compound; symmetry; system; method; remark; isotropic ¹⁷⁷Hf hyperfine coupling a [MHz]; axial ¹⁷⁷Hf hyperfine coupling b (A∥ = a + 2b) [MHz]
HfO2; Pca21; vacancy of O, charge -1, spin 1/2, on the O site with 4 Hf at a mean 2.18 Å, about C1 symmetry, nucleus: Hf with 6 O at 2.05 to 2.23 Å, 3.22 Å from the atom with the most spin; DD-PBE0 on HSE06 geometries; "hardly checked against measurements for such a metal; the electron may be partly the host's own; the orbital term is left out, and may be large; the isotropic part lacks core polarization"; 6.05; 5.96